Within LAK on r2SCAN geometries, an O atom (bonded to 3 Ga; 3.52 Å from the defect) at an O vacancy holding one H (charge -1; as H on metal; the missing O was bonded to 3 Ga; nearest metals Ga at 1.6 Å, Ga at 1.7 Å, Ga at 2.2 Å, Ga at 3.2 Å and Ga at 3.3 Å) in amorphous Ga-Zn mixed oxide with a molar Ga-to-Zn ratio of 5:1 (remark: such values missed their lab check; a learned potential made the glass; metals trap two of the electrons) is found to have a ¹⁷O NMR quadrupolar coupling parameter C_Q of 5.77 MHz.
Within r2SCAN with semicore states, an O atom (bonded to 1 In and 3 Zn at 1.93 to 2.17 Å) in amorphous In-Ga-Zn-O (In:Ga:Zn = 2:1:3) (pristine, quenched model 4) (remark: such values missed their lab check; a learned potential made the glass) is found to have a ¹⁷O NMR quadrupolar coupling parameter C_Q of -1.24 MHz.
Within DFT (r2SCAN), an O atom (of a hydroxyl; neighbours Zn at 2.01 Å (which has 3 O), Ga at 2.03 Å (4 O), Zn at 2.07 Å (4 O); H at 1.015 Å; 1.01 Å from the defect) at interstitial H (charge -1; as a hydroxyl; nearest metals Zn at 2.4 Å, Zn at 2.5 Å, Ga at 2.6 Å, Zn at 2.7 Å and Ga at 2.9 Å) in amorphous Ga-Zn mixed oxide with a molar Ga-to-Zn ratio of 1:1 (remark: such values missed their lab check; a learned potential made the glass; metals trap two of the electrons) is found to have a ¹⁷O NMR quadrupolar coupling parameter C_Q of -3.71 MHz and an EFG tensor asymmetry of 0.34.
Within LAK on r2SCAN geometries, an O atom (bonded to 1 In and 2 Ga; 3.83 Å from the defect) at interstitial H (charge -1; as H on metal; nearest metals In at 1.8 Å, Ga at 2.9 Å, Ga at 3.0 Å, Ga at 3.2 Å and Ga at 3.3 Å) in amorphous In-Ga oxide (In:Ga = 1:1) (remark: such values missed their lab check; a learned potential made the glass; usually not the lowest form at this charge) is found to have a ¹⁷O NMR quadrupolar coupling parameter C_Q of 5.19 MHz.